First-principles data

A surface Ga atom (bonded to 3 O, and to N of the adsorbate; 1.3 Å below the adsorbate-free surface's top heavy atom) beside the adsorbed product of the step O-Sn(iPr)(NMe2)2* + H2O → O-Sn(iPr)(NMe2)(OH)* + HNMe2 (earlier: Sn(iPr)(NMe2)3 binds at O-H and loses NMe2 as HNMe2) on amorphous InGaZnO4 with 6.9 OH per nm² (coverage 0.86 per nm²) was studied in r²SCAN+rVV10 (remark: one small patch, and a learned potential made the glass; the surface is metastable, as it has a lower form; the product may have lower forms), where its d_min(Ga–O) equals 1.82 angstrom, its length of the longest gallium–oxygen bond equals 1.89 angstrom and its Ga–N(ads) bond length equals 1.98 angstrom.